DFT results

* free-standing (110) slab of tetragonal (P42/nmc) ZrO2 with 6 cation layers, both surfaces with 1 × (2 F in place of one O) per 26 Å² cell each, indexed to a 3.6 Å × 3.6 Å × 5.2 Å cell: PBEsol on r2SCAN+rVV10 geometries (remark: not checked against measurements; the bare film is only metastable; it may have no barrier to the lower form; only metastable) formation energy of the F-substituted slab from the clean slab and HF with loss of H2O, per O replaced by 2 F (negative if favourable) -2.464 eV
* isolated slab with 8 metal-atom layers built from bulk ferroelectric Pca21 HfO2 in the (011) orientation, polar axis: c, surface substitution: O by NH, 1 per face, cell area: 37 Å²: LDA on r2SCAN+rVV10 geometries (remark: not checked against measurements; includes the effect of the field from its faces' net charge; the bare film is only metastable; it may have no barrier to the lower form; only metastable) reaction energy ΔE per replacement of O with NH on the pristine film, consuming NH3 and releasing H2O (negative if favourable) 0.918 eV
* isolated slab with 6 metal-atom layers built from bulk ferroelectric Pca21 Hf0.5Zr0.5O2 in the (001) orientation, polar axis: c, cation order: alternating Hf/Zr planes, NH3 uptake per face: 1 per 26 Å² cell, face labels: by as-cut polarization: one-shot HSE06 on r2SCAN+rVV10 orbitals and geometries (remark: not checked against measurements; the film left that phase as it relaxed, and what it became depends on the search; rough, as the bare film leaves this phase) mean NH3 uptake energy per molecule, relative to the adsorbate-free film (negative if downhill) -0.809 eV